DFT results

| Formula | Space group | Functional | Calculated smallest valence-to-conduction band gap at the same k-point [eV] |
|---|---|---|---|
| CsAgSnCl6 (cesium silver tin chloride) | P312, No. 149 | evGW0@r2SCAN | 5.004 |